[r²SCAN+U] CsNpVBr6 in P312: cesium electric field gradient (V_zz) = -5.19 ×10²¹ V/m², asymmetry parameter of the electric field gradient at Cs = 0.00, modulus of the cesium nuclear quadrupole coupling e²Qq/h = 0.430 MHz, position of the highest-frequency peak in the cesium NQR spectrum = 0.092 MHz, vanadium electric field gradient (V_zz) = -0.33 ×10²¹ V/m², asymmetry parameter of the electric field gradient at V = 0.00
[r²SCAN+U] Ba2Fe2As4O11 in #140: effective mass of electrons = 29.00 m0
[r2SCAN] ZrNb3Zn8 in P3m1: maximum integrated spin magnetization within an atomic sphere = 0.74 μ_B
[r2SCAN] Mg4GaGe3 in #25: number of electrons in occupied 4p states per Ge atom = 3.6, centre of gravity of the occupied Ge 4p states with respect to the Fermi energy = -3.49 eV